Compound; System; Theory; Remark; Transition-state energy relative to the separated reactants [eV]; Activation energy Ea referenced to the adsorbed state [eV]
methylated a-SiO₂ representing SiOCH, with surface densities of 2.8 nm⁻² for Si-CH₃ and 1.4 nm⁻² for OH; "reaction [CHO2]* + Ru(tmm)(CO)3 → [CHO2]Ru(tmm)(CO)2* + CO (Ru(tmm)(CO)3 = tricarbonyl(trimethylenemethane)ruthenium) at a full inhibitor layer of HCOOH (bound by HCOOH + OH* → CHO2* + H2O; 1.4 per nm²), 1.45 nm² periodic slab model"; optB88-vdW//r2SCAN+rVV10; "not checked against measurements; an unconfirmed saddle; one patch of a glass that a learned potential made; the slab may have a lower form"; 1.19; 1.84